DFT results

crystal  symmetry  system  method  remark  vertical emission energy for radiative capture of a hole by the defect in charge state -1 [eV]  vertical hole photoionization energy of the defect in charge state 0 [eV]
monoclinic HfO2  P21/c  interstitial Ta, net spin 1 μB at charge 0 and 0 μB at charge -1  HSE06  the host also self-traps holes; such energies were too low in their lab check  4.39  5.64